Simulation summary

formula & symmetry & case & method & remark & E$_{form}$ [eV] \\
\hline
intermetallic CrNi$_{3}$ & #194 & $\mathrm{v_{Cr}}^{0}$, 24-atom cell, Ni-rich & SevenNet-0 (machine-learned potential) & - & 0.9 \\
WTaS$_{3}$Te & #1 & $\mathrm{W_{S}}^{0}$ (site 5 of 6), 24-atom cell, from the pure elements & HSE06 & doubtful: it includes the strain energy of another functional's geometry & 4.3 \\
Mg9In4 & I4/m & neutral Mg-on-In antisite, 39-atom cell, Mg-rich & PBEsol & - & 0.0 \\
Sn$_{2}$TaSSe$_{5}$ & #156 & $\mathrm{v_{Se}}^{0}$ (site 4 of 5), 36-atom cell, from the pure elements & r2SCAN+D3(BJ) & - & 1.6 \\
SrPb$_{2}$SnTe$_{4}$ (strontium lead tin telluride) & #123 & $\mathrm{H_{i}}^{0}$, 32-atom cell, from the pure elements & r2SCAN & - & 1.2 \\
CoC$_{4}$N$_{2}$H$_{8}$O$_{4}$ & #12 & $\mathrm{H_{i}}^{0}$, 38-atom cell, from the pure elements & rVV10 & - & 0.7 \\
Al$_{5}$P$_{4}$Sb & #8 & $\mathrm{v_{P}}^{0}$ (site 3 of 4), 50-atom cell, from the pure elements & LDA & doubtful: it includes the strain energy of another functional's geometry & 4.2 \\
LaMnFeSi$_{2}$ (lanthanum manganese iron silicide) & #119 & $\mathrm{v_{Fe}}^{0}$, 25-atom cell, from the pure elements & r2SCAN & doubtful: the cell may not be fully relaxed & 0.7 \\
YNiGe (yttrium nickel germanide) & #62 & $\mathrm{B_{i}}^{0}$, 24-atom cell, from the pure elements & LDA & doubtful: it includes the strain energy of another functional's geometry & 0.8 \\
Y$_{4}$As$_{3}$Te & #194 & $\mathrm{v_{As}}^{0}$ (site 2 of 2), 48-atom cell, from the pure elements & r2SCAN & - & 4.5 \\
Y$_{5}$Bi$_{4}$S (yttrium bismuth sulfide) & #87 & $\mathrm{v_{Bi}}^{0}$, 30-atom cell, from the pure elements & r2SCAN+SOC & doubtful: it includes the strain energy of another functional's geometry & 3.2 \\
KTcCl$_{3}$ (potassium technetium chloride) & #9 & $\mathrm{Tc_{i}}^{0}$, 40-atom cell, from the pure elements & HSE06 & doubtful: it includes the strain energy of another functional's geometry & 3.5 \\
intermetallic Ti$_{7}$Co$_{3}$ & #186 & $\mathrm{Ti_{i}}^{0}$, 40-atom cell, Ti-rich & SevenNet-l3i5 (machine-learned potential) & - & 1.8 \\
Cd$_{5}$Mg$_{2}$STe$_{6}$ & #8 & $\mathrm{v_{Te}}^{0}$ (site 1 of 6), 28-atom cell, from the pure elements & SevenNet-l3i5 (machine-learned potential) & - & 2.6 \\
Mg$_{2}$IrCuO$_{6}$ (magnesium iridium copper oxide) & #146 & $\mathrm{v_{Mg}}^{0}$ (site 1 of 2), 40-atom cell, from the pure elements & PBEsol & - & 6.4 \\
LiSr$_{4}$Fe$_{3}$O$_{12}$ (lithium strontium iron oxide) & #229 & $\mathrm{v_{O}}^{0}$ (next to 1 Fe), 40-atom cell, from the pure elements & r2SCAN & - & -0.2 \\
intermetallic Ba$_{6}$PdAu$_{2}$Ag & #146 & $\mathrm{v_{Au}}^{0}$ (next to 1 Ag and 6 Ba), 30-atom cell, from the pure elements & PBEsol & - & 1.3 \\
RhSi$_{2}$ (rhodium silicide) & #64 & $\mathrm{v_{Rh}}^{0}$, 48-atom cell, Si-rich & r2SCAN & doubtful & 1.6 \\
intermetallic Ba$_{2}$Au$_{3}$Cu & #69 & $\mathrm{Cu_{Au}}^{0}$ (site 1 of 2), 36-atom cell, from the pure elements & BEEF-vdW & doubtful: it includes the strain energy of another functional's geometry & 0.9 \\
Hf4TiCN4 & I4/m & neutral Ti-on-Hf antisite, 30-atom cell, from the pure elements & PBEsol & - & 0.1 \\
RuNbO$_{4}$ (ruthenium niobium oxide) & #166 & $\mathrm{Nb_{Ru}}^{0}$, 24-atom cell, from the pure elements & vdW-DF-C09 & doubtful: it includes the strain energy of another functional's geometry & -4.8 \\
intermetallic PdGa$_{4}$Al & #140 & $\mathrm{Ga_{Pd}}^{0}$, 24-atom cell, from the pure elements & LDA & doubtful: it includes the strain energy of another functional's geometry & 2.5 \\
RbCsTeF$_{6}$ & #143 & $\mathrm{v_{F}}^{0}$ (2-fold site), 27-atom cell, from the pure elements & r2SCAN & - & 4.2 \\
intermetallic NbW$_{6}$Mo$_{5}$ & #71 & $\mathrm{H_{i}}^{0}$, 24-atom cell, from the pure elements & PBEsol & - & 0.4 \\
Hf$_{2}$ZrTiSe$_{8}$ (hafnium zirconium titanium selenide) & #156 & $\mathrm{F_{i}}^{0}$, 36-atom cell, from the pure elements & mBEEF & doubtful: it includes the strain energy of another functional's geometry & -1.5 \\
ScInTe$_{2}$ (scandium indium telluride) & #160 & $\mathrm{H_{i}}^{0}$, 28-atom cell, from the pure elements & r2SCAN+SOC & doubtful: it includes the strain energy of another functional's geometry & 0.4 \\
Hf2Ta2SSe7 & P3m1 & neutral Ta interstitial, 36-atom cell, from the pure elements & r2SCAN+D3(BJ) & - & 1.1 \\
Ba$_{2}$Zr$_{3}$O$_{8}$ (barium zirconium oxide) & #12 & $\mathrm{Li_{i}}^{0}$, 26-atom cell, from the pure elements & AM05 & doubtful: it includes the strain energy of another functional's geometry & 1.0 \\
intermetallic TaSn$_{2}$ & #151 & $\mathrm{Ta_{Sn}}^{0}$, 27-atom cell, Ta-rich & HSE06 & doubtful: it includes the strain energy of another functional's geometry & 0.5 \\
MgY$_{4}$Te$_{5}$ (magnesium yttrium telluride) & #87 & $\mathrm{Y_{i}}^{0}$, 30-atom cell, from the pure elements & HSE06 & doubtful: it includes the strain energy of another functional's geometry & 2.2 \\
YAu2Al3 & P6/mmm & neutral Al vacancy, 54-atom cell, from the pure elements & vdW-DF2 & doubtful: it includes the strain energy of another functional's geometry & -0.2 \\
Al4PAs3 & I-42m & neutral Al-on-As antisite (site 2 of 2), 64-atom cell, from the pure elements & SCAN+rVV10 & doubtful: it includes the strain energy of another functional's geometry & 4.1 \\